| Compound | Case | Theory | Interatomic distance of the newly created H-Si bond in the reaction product [Å] |
|---|---|---|---|
| Cl-covered Si(001)-2×1, strained by +3.0% in its plane | reaction SiH4(g) + Cl* → H* + SiH3Cl(g) (exchange with a surface group; the two bonds swap partners) at a surface Si atom, 2.51 nm² cell | r2SCAN+rVV10 | 1.49 |